interstitial Ti near the interface of SiO2 on Si(001) (model 2) (1.0 Å into the Si from interface 1, bonded to 3 O + 1 Si at charge +2, bonded to 3 O + 1 Si at charge -1) was studied in TASK (remark: one site in one model), where its thermodynamic transition level ε(+1/-1) relative to the Si valence band maximum equals 0.76 eV.